When AlN2Y [P4/mmm] is calculated with HLE16, the calculated energy gap is 0.70 eV.

When Ca substituting for K (3-fold site) in K7NbAs4 [Pmn21] (1 in 14) is calculated with r2SCAN+D3(BJ)-ATM (remark: doubtful: it includes the strain energy of another functional's geometry), the energy of substitution is -0.07 eV.